First-principles data

| crystal | space group | system | functional | calculated smallest direct gap [eV] |
|---|---|---|---|---|
| ordered Cd$_{0.5}$Zn$_{0.5}$Te | R3m | shear strain of +2.25% between the [1$\bar{1}$00] and [0001] directions | DD-r²SCANH | 1.753 |